Computed values

At the RPBE//r2SCAN+rVV10 level, a full inhibitor layer of 1-hexene (bound by BuCHCH2 → C6H11* + ½ H2) on clean TiN (100) facet (1.78 nm² periodic slab, molecular surface concentration 3.4 nm⁻²) (remark: r2SCAN+rVV10 missed its lab check on layers' densities and losses; its electronic state is in doubt; the full layer is unfavourable at 200 °C and 100 Pa; this layer may not form) shows an average reaction energy per molecule of 1.09 eV.